Simulation summary

Q: What does HSE give for Ba2ScO3 (Immm) (+0.75% uniaxial strain along [001])?
A: The density of states within about 0.2 eV of the Fermi energy is 0.105 states/eV per atom, the energy difference ΔE with respect to the unstrained lattice is 0.391 meV atom⁻¹ and the uniaxial stress (tension positive) is 0.903 GPa.

Q: What does r²SCAN give for Zr3Rh2In3 (P-62m, No. 189)?
A: The density of states within about 0.2 eV of the Fermi energy is 0.402 states/eV per atom.

Q: What does r2SCAN+D3(BJ) give for Ta3Nb4 (I4/mmm, No. 139) (-0.75% biaxial strain in the (110) plane)?
A: The density of states within about 0.2 eV of the Fermi energy is 1.394 states/eV per atom, the energy difference ΔE with respect to the unstrained lattice is 1.493 meV atom⁻¹ and the mean in-plane normal stress in the tension-positive convention is -1.844 GPa.

Q: What does LDA give for ScTa2Zn6 (P6/mmm, No. 191)?
A: The density of states within about 0.2 eV of the Fermi energy is 0.607 states/eV per atom.